DFT results

With SevenNet-0 (machine-learned potential), we obtain for CuNbO3 (C2/m) (ε_[100] = +1.5%, uniaxial) an energy relative to the unstrained structure of 0.533 meV atom⁻¹ and a σ_uniaxial (tensile > 0) of 0.783 GPa.
With PET-OMat-S (machine-learned potential), we obtain for Co4PdAl5 (P4/mmm) a polycrystalline shear modulus in the Voigt-Reuss-Hill approximation of 88.57 GPa, a Hill Young's modulus E_H of 226.1 GPa, an elastic tensor component C11 of 273.8 GPa, an elastic tensor component C12 of 96.17 GPa, an elastic tensor component C13 of 139.9 GPa and an elastic tensor component C33 of 218.2 GPa.
Calculations on Rb2CdTiO4 (I-4) with r²SCAN yield a formation energy per atom of -2.25 eV atom⁻¹.
Calculations on LiMgFeO3 (Imm2) with LDA yield a calculated energy gap of 0.28 eV.
With HSE, we obtain for Ga2AlN2Sb (P63mc) (remark: doubtful: it includes the strain energy of another functional's geometry) a formation energy per atom of -0.27 eV atom⁻¹.
Calculations on LuScTa2N4O2 (Fmm2) with LC-ωPBE yield a calculated energy gap of 6.83 eV.
With HSE12, we obtain for ilmenite-type ZnSiO3 (R-3) (+2% biaxial strain in the (10-10) plane) a calculated energy gap of 6.03 eV.
With r²SCAN, we obtain for Sn4Ge2Se3Te3 (P2/m) ((001) plane strained biaxially by +1%) an a of 7.459 Å, a lattice constant b of 4.326 Å, a c-axis length of 10.46 Å, a ρ of 6.099 g cm⁻³, a mean NN distance of 2.990 Å and a smallest first-neighbour distance of tin of 3.005 Å.
Calculations on HfNb3C2P2 (P3m1) (in the unit cell of TiNb3C2P2) with vdW-DF3-opt1 yield a calculated energy gap of 0.00 eV.
With DD-RSH-CAM, we obtain for MnTiCl6 (R-3) (+1.12% shear strain between [11-20] and [0001]) a calculated energy gap of 3.75 eV.
Calculations on MgNi5 (Cmmm) with HSE yield a density of electronic states g(E) within roughly 0.2 eV on either side of the Fermi level of 0.316 states/eV per atom, an electron spin polarization in an energy window around E_F of -42.06 % and a maximum site-projected spin moment of 0.804 μB.
With PET-OMat-S (machine-learned potential), we obtain for Ba2Ni2Pd2Sb3 (I-4m2) a formation energy per atom of -0.52 eV atom⁻¹.
Calculations on SiO2 (P2_12_12_1) (+1% (001) biaxial strain, out-of-plane dimension fixed) with r²SCAN yield a direction-averaged hole mass m_h (harmonic mean) of 1.764 mₑ.
Calculations on FeSnPb (Ima2) (opposite spins on successive (100) layers) with HISS yield a density of electronic states g(E) within roughly 0.4 eV on either side of the Fermi level of 0.388 states/eV per atom, a maximum site-projected spin moment of 3.084 μB and an E − E_FM (reference started ferromagnetic) of 148.6 meV per Fe atom.
Calculations on C4H11NO2 (P2_1/c) with r²SCAN+D3(BJ) (remark: without LO-TO splitting) yield a maximum zone-center phonon frequency (no LO-TO splitting) of 3504 cm⁻¹.
Calculations on Ta4Cr3 (I4/mmm) with r²SCAN yield a formation energy per atom of 0.10 eV atom⁻¹.
Calculations on BaTlO6I (P312) with GGA-PBEsol yield a polycrystalline shear modulus in the Voigt-Reuss-Hill approximation of 28.72 GPa, a Hill Young's modulus E_H of 76.69 GPa, an elastic tensor component C11 of 150.8 GPa, an elastic tensor component C12 of 92.60 GPa and an elastic tensor component C13 of 46.50 GPa.
Calculations on La2Al4Si4ON (P4/mmm) with r²SCAN (remark: doubtful: it relaxed to a cell whose proportions differ from the given one's by over 8%) yield a density of electronic states g(E) within roughly 0.4 eV on either side of the Fermi level of 0.521 states/eV per atom.
Calculations on Nb3Si5C8 (P3m1) with r²SCAN yield an a of 3.182 Å, a c-axis length of 21.60 Å, a ρ of 4.516 g cm⁻³, a mean NN distance of 1.937 Å, a smallest first-neighbour distance of silicon of 1.878 Å and a largest Si–ligand distance in the first coordination shell of 1.956 Å.
Calculations on AuHgF5 (C2/m) with optB86b-vdW yield a density of electronic states g(E) within roughly 0.2 eV on either side of the Fermi level of 0.455 states/eV per atom.
Calculations on Y4HfZr3O14 (R-3m) ((0001) plane strained biaxially by +3%) with PBE0@PBE yield a calculated energy gap of 5.48 eV.
With GGA-PBEsol, we obtain for LiSr2AgP2 (P-6m2) a formation energy per atom of -0.89 eV atom⁻¹.
Calculations on In2BiTe (P4/mmm) with r²SCAN yield a ρ of 7.737 g cm⁻³, a mean NN distance of 3.105 Å, an a of 4.424 Å, a c-axis length of 6.210 Å and a mean distance d_avg of the 6 nearest atoms from the Te site of 3.120 Å.
Calculations on TiCoIrCu (P4222) with GGA-PBEsol yield a density of electronic states g(E) within roughly 0.4 eV on either side of the Fermi level of 0.831 states/eV per atom, an electron spin polarization in an energy window around E_F of -25.93 % and a maximum site-projected spin moment of 0.590 μB.